DFT results

β-ZrI<sub>2</sub> | RPBE//rev-vdW-DF2 (remark: not checked against measurements) | formation energy (from solid Zr and I₂ gas): -0.85 eV atom⁻¹
the gas-phase dissociative ionization e⁻ + SeMeBr → SeBr + CH3⁺ + 2 e⁻ | CCSD(T)//ωB97X-D3(BJ) (remark: not checked against measurements) | E<sub>th</sub> (thermochemical, 0 K): 12.35 eV